First-principles data

Ag₂MnSnSe₄ (space group I-42m) by HSE06 => atomic volume 27.5 Å^3/atom
HfRu₂Sb₂ (space group I4/mmm) by MS-PBEl => atomic volume 19.6 Å^3/atom
Pd₅Zn (space group C2/m) by MACE-MPA-0 (machine-learned potential) => atomic volume 15.2 Å^3/atom
BaTiN2 (space group I-42d), at 10 GPa by r2SCAN+SOC => atomic volume 15.6 Å^3/atom